reaction Al(EtCp)I* → AlI* + (EtCp)* on Al/Ir-terminated IrAl(110)
functional: rev-vdW-DF2
transition-state Al–C bond length for the bond being broken: 2.50 Å
magnitude of the imaginary frequency at the transition state in the rigid-slab approximation: 81 1/cm
Q_ads^TS (Bader, net): 0.65 e
zero-point energy correction to the forward activation energy: -0.01 eV

the reaction Al(CH3CH(CH2)CH3)2(Cp)* → Al(CH3CH(CH2)CH3)(Cp)* + CH3CH(CH2)CH3* on Al/Sc-terminated Al3Sc(111)
functional: rev-vdW-DF2
transition-state Al–C bond length for the bond being broken: 2.85 Å
magnitude of the imaginary frequency at the transition state in the rigid-slab approximation: 69 1/cm
Q_ads^TS (Bader, net): -1.21 e
zero-point energy correction to the forward activation energy: -0.01 eV

the reaction Al(CH3CH(CH2)CH3)(Me-amd)* → Al(Me-amd)* + CH3CH(CH2)CH3* on Al/Ni-terminated NiAl(110), Me-amd: N,N'-dimethylacetamidinate
functional: rev-vdW-DF2
transition-state Al–C bond length for the bond being broken: 3.06 Å
magnitude of the imaginary frequency at the transition state in the rigid-slab approximation: 62 1/cm
Q_ads^TS (Bader, net): 0.18 e
zero-point energy correction to the forward activation energy: -0.06 eV

the reaction Al(C2H5)3Cl* + RuCl(CO)3* → Al(C2H5)2Cl* + Ru(C2H5)Cl(CO)3* on Al-terminated RuAl(100)
functional: rev-vdW-DF2
remark: the barrier may be too low, as DFT didn't follow the whole path; the barrier may be far too high, as the path may not begin at the reactant's lowest pose; an earlier saddle may be higher
transition-state Al–C bond length for the bond being broken: 2.80 Å
C···Ru distance in the TS geometry (bond making): 2.95 Å
magnitude of the imaginary frequency at the transition state in the rigid-slab approximation: 122 1/cm
Q_ads^TS (Bader, net): -2.63 e
zero-point energy correction to the forward activation energy: -0.04 eV

the reaction Al(CH3)2ClF* → Al(CH3)ClF* + CH3* on Al-terminated Al3Ti(110)
functional: rev-vdW-DF2
transition-state Al–C bond length for the bond being broken: 2.30 Å
magnitude of the imaginary frequency at the transition state in the rigid-slab approximation: 58 1/cm
Q_ads^TS (Bader, net): -1.10 e
zero-point energy correction to the forward activation energy: 0.00 eV

reaction Al(CH3)2Cl* → Al(CH3)Cl* + CH3* on Al/Co-terminated CoAl(110) precovered with 1.9 (EtCp) per nm², slab cell with a surface area of 1.6 nm²
functional: rev-vdW-DF2
transition-state Al–C bond length for the bond being broken: 2.17 Å
magnitude of the imaginary frequency at the transition state in the rigid-slab approximation: 103 1/cm
Q_ads^TS (Bader, net): -0.08 e
zero-point energy correction to the forward activation energy: -0.03 eV

reaction Al(CH3CH(CH2)CH3)(Cp)* → Al(Cp)* + CH3CH(CH2)CH3* on Al-terminated Al3Ta(110)
functional: rev-vdW-DF2
remark: an earlier saddle may be higher
transition-state Al–C bond length for the bond being broken: 3.72 Å
magnitude of the imaginary frequency at the transition state in the rigid-slab approximation: 130 1/cm
zero-point energy correction to the forward activation energy: -0.05 eV

surface reaction AlH(CH3)_ads → AlH_ads + CH3_ads at the Al-terminated (001) surface of θ-CuAl2
functional: rev-vdW-DF2
transition-state Al–C bond length for the bond being broken: 2.48 Å
magnitude of the imaginary frequency at the transition state in the rigid-slab approximation: 88 1/cm
Q_ads^TS (Bader, net): -0.74 e
zero-point energy correction to the forward activation energy: -0.03 eV

reaction Al(CH3)(Cp)* → Al(CH3)* + (Cp)* on Al-terminated γ-TiAl(110)
functional: rev-vdW-DF2
transition-state Al–C bond length for the bond being broken: 2.66 Å
magnitude of the imaginary frequency at the transition state in the rigid-slab approximation: 60 1/cm
Q_ads^TS (Bader, net): -0.63 e
zero-point energy correction to the forward activation energy: -0.02 eV

the reaction Al(CH3)3* → Al(CH3)2* + CH3* on Rh(111)
functional: rev-vdW-DF2
transition-state Al–C bond length for the bond being broken: 2.46 Å
magnitude of the imaginary frequency at the transition state in the rigid-slab approximation: 29 1/cm
Q_ads^TS (Bader, net): 0.82 e
zero-point energy correction to the forward activation energy: -0.01 eV

Cp ligand loss from Al(CH3CH(CH2)CH3)(Cp)* to give Al(CH3CH(CH2)CH3)* and adsorbed Cp on Al/Rh-terminated RhAl(110)
functional: rev-vdW-DF2
transition-state Al–C bond length for the bond being broken: 2.90 Å
magnitude of the imaginary frequency at the transition state in the rigid-slab approximation: 101 1/cm
Q_ads^TS (Bader, net): 0.54 e
zero-point energy correction to the forward activation energy: -0.01 eV